Computed values

| formula | symmetry | case | method | remark | result |
|---|---|---|---|---|---|
| scheelite-type ZrSiO4 | - | - | DFT-PBEsol | - | m_h* (harmonic average over directions) 1.471 m_0 |
| Zr3TiO8 | P-43m | +2.4% biaxial strain in the (001) plane, other dimensions held | DFT-HSE06 | doubtful | m_h* (harmonic average over directions) 2.764 m_0 |
| LiLuNiPb | F-43m | - | rev-vdW-DF2 | doubtful: the gap is so narrow that the bands may be inverted | m_h* (harmonic average over directions) 0.226 m_0 |
| C8H6N2O2Se4 | P-1 | - | r2SCAN+D3(BJ)-ATM | - | m_h* (harmonic average over directions) 0.534 m_0 |
| C2H8CdN2O4Te2 | P2_1/c | under 8 GPa pressure | rVV10 | doubtful: the cell isn't fully relaxed | m_h* (harmonic average over directions) 1.390 m_0 |
| AgAlGeO4 | I-4 | ε_biax = -2.4% in the (001) plane | DFT-r2SCAN | - | m_h* (harmonic average over directions) 3.295 m_0; E_strained − E_unstrained 4.886 meV atom⁻¹; mean in-plane normal stress in the tension-positive convention -2.106 GPa |
| AlGaS3 | Pmm2 | on the lattice of AlGaSe3 | DFT-r2SCAN | - | m_h* (harmonic average over directions) 1.324 m_0 |
| LiAgPb2Te2F2 | P-4m2 | - | DFT-r2SCAN | doubtful | m_h* (harmonic average over directions) 0.420 m_0 |
| NaCuCdS2 | P3m1 | under 6 GPa pressure | DFT-r2SCAN | doubtful | m_h* (harmonic average over directions) 0.389 m_0 |
| C8H14O6Se2 | P-1 | - | DFT (LDA) | doubtful | m_h* (harmonic average over directions) 3.778 m_0 |
| SrMnTeO6 | P312 | - | r2SCAN+rVV10 | - | m_h* (harmonic average over directions) 2.736 m_0; largest local magnetic moment (spin contribution) 2.629 μ_B |
| PbZrO3 | P4mm | - | DFT-PBEsol | - | m_h* (harmonic average over directions) 0.564 m_0 |
| BaPbHf2O6 | Pmm2 | - | vdW-DF-cx | doubtful | m_h* (harmonic average over directions) 1.570 m_0 |
| Ba3GeS4 | P4/mmm | cell parameters taken from Ba3SnS4 | DFT (LDA) | - | m_h* (harmonic average over directions) 0.413 m_0 |
| Sc2TiVO6 | R3 | - | DFT-r2SCAN | not the ground state | m_h* (harmonic average over directions) 3.659 m_0; largest local magnetic moment (spin contribution) 2.098 μ_B |
| C6H8Cl2N2Pd | P2/c | (010) biaxial strain, ε_∥ = +2%, ε_⊥ = 0 | rVV10 | doubtful | m_h* (harmonic average over directions) 1.225 m_0 |
| ordered In0.5Ga0.5S0.25Se0.75 | Pm | (001) biaxial strain, ε_∥ = -3.6%, ε_⊥ = 0 | EV93 | - | m_h* (harmonic average over directions) 0.441 m_0 |
| CS14 | R-3m | at 1.5 GPa | DFT (LDA) | - | m_h* (harmonic average over directions) 1.512 m_0 |
| Lu2Nb2SiO9 | C2/m | - | DFT-r2SCAN | doubtful: the gap is so narrow that the bands may be inverted | m_h* (harmonic average over directions) 1.888 m_0 |
| C10H6Br6N2O2 | P-1 | - | r2SCAN+D3(BJ) | doubtful | m_h* (harmonic average over directions) 2.511 m_0 |
| Cd2LuSbO6 | C2/m | cell parameters taken from Ca2LuSbO6 | DFT-r2SCAN | doubtful | m_h* (harmonic average over directions) 2.036 m_0 |
| MgZrCoIn | F-43m | - | DFT-PBEsol | - | m_h* (harmonic average over directions) 1.101 m_0; Voigt–Reuss–Hill shear modulus 50.34 GPa; E_VRH 131.8 GPa; C11 156.2 GPa; C12 94.80 GPa |
| Ba3Sc4O9 | R-3 | - | DFT-r2SCAN | - | m_h* (harmonic average over directions) 1.445 m_0 |
| BaCaZnSe3 | Cm | - | DFT-PBEsol | - | m_h* (harmonic average over directions) 0.471 m_0; energy relative to the Cmcm ordering 80.29 meV atom⁻¹ |